DFT results

Calculations on Hf1 In1 Sc1 Zn1 in No. 99 with r2SCAN yield an interband contribution to ε2 at 0.5 eV of 61, an interband contribution to ε2 at 0.75 eV of 56, an interband contribution to ε2 at 1 eV of 37, an interband contribution to ε2 at 1.25 eV of 28, an interband contribution to ε2 at 1.5 eV of 24 and an interband contribution to ε2 at 2 eV of 18. Calculations on K1 Mn1 Pu1 Se3 in No. 63 with r2SCAN+rVV10 shifted to the HSE06 gap yield a zero-frequency electronic refractive index of 2.25, an electronic contribution to the dielectric constant of 5.08, a real part of the complex refractive index at 589 nm of 2.38, an optical anisotropy Δn in the long-wavelength limit of 0.216, an optical anisotropy Δn (589 nm) of 0.306 and a direct absorption onset at α = 1 μm⁻¹ of 2.57 eV. Calculations on Br2 H1 Pa1 in No. 160 with HSE06 yield a calculated direct band gap of 0.20 eV. Calculations on Al2 Fe1 Rh1 in No. 123 with r2SCAN yield a principal component of the electric field gradient at the iron site of 2.20 ×10²¹ V/m², a quadrupole asymmetry parameter for iron of 0.00, a principal component of the electric field gradient at the rhodium site of -4.00 ×10²¹ V/m², a quadrupole asymmetry parameter for rhodium of 0.00, a principal component of the electric field gradient at the aluminum site of -0.35 ×10²¹ V/m² and a quadrupole asymmetry parameter for aluminum of 0.75. With r2SCAN+U, we obtain for Mo1 O6 Sc1 Sr2 in No. 12 an elastic constant C44 of 31.8 GPa, an elastic constant C55 of 101 GPa, an elastic constant C66 of 34.8 GPa, an elastic constant C15 of 17.4 GPa, an elastic constant C25 of -19.1 GPa and an elastic constant C35 of -16.5 GPa. Calculations on Sc4Ru5In in P4/mmm with r2SCAN yield an elastic constant C11 of 259 GPa, an elastic constant C12 of 107 GPa, an elastic constant C13 of 105 GPa, an elastic constant C33 of 263 GPa, an elastic constant C44 of 58.8 GPa and an elastic constant C66 of 66.5 GPa. With r2SCAN, we obtain for Cu1 Ti4 Zn5 in No. 123 a compression modulus of 118 GPa. Calculations on CsNaTe in P4/nmm with r2SCAN+rVV10 yield an elastic constant C11 of 31.4 GPa, an elastic constant C12 of 7.1 GPa, an elastic constant C13 of 13.8 GPa, an elastic constant C33 of 25.6 GPa, an elastic constant C44 of 4.8 GPa and an elastic constant C66 of 13.4 GPa.